First-principles data

AuSn₂Sb₂ [Aea2], under biaxial strain of +2% in the (001) plane, other dimensions fixed by optB88-vdW (remark: doubtful) => density of states within about 0.2 eV of the Fermi level 0.496 states/eV per atom
Al₂Cu [C2/m], under biaxial strain of +1% in the (001) plane, other dimensions fixed by PBEsol => density of states within about 0.2 eV of the Fermi level 0.278 states/eV per atom